First-principles data

HSEsol predicts that trigonal Ag3 As2 Ca3 P1 (space group No. 143) (remark: doubtful: it includes the strain energy of another functional's geometry) has an energy relative to the ordered P6̄2m structure of -3.245 meV atom⁻¹.